Computed values

## YSc2Ga6 (space group #191)
r2SCAN meta-GGA results
density of states at the Fermi level: 0.36 per eV per atom

## HfNb3B4 (space group #25)
r2SCAN meta-GGA results
cell volume per atom: 12 Å^3/atom

## Hf6Al7 (space group #166)
r2SCAN meta-GGA results
N(EF) including spin-orbit coupling: 0.39 per eV per atom
cohesive energy per atom with spin-orbit coupling (SOC): 5.20 eV per atom

## Ca3Al2Ge4 (space group #12)
r2SCAN meta-GGA results
ε1 at 633 nm: 11
ε2 at 633 nm: 14